DFT results

According to r2SCAN with HSE06 band edges, substitutional vanadium on the Li site in Li<sub>5</sub>ReO<sub>6</sub> (space group C2/m, no. 12) (4g site at (0, 0.32, 0)) (remark: further charges may be stable) has a (+/2+) CTL above the VBM of 2.94 eV, a (+/2+) CTL below the CBM of 0.66 eV, a (0/+) CTL above the VBM of 3.54 eV and a (0/+) CTL below the CBM of 0.06 eV.